| Crystal | Space group | Functional | Calculated lowest direct bandgap [eV] |
|---|---|---|---|
| BeGa2Se4 | No. 121 | DFT-r2SCAN | 1.84 |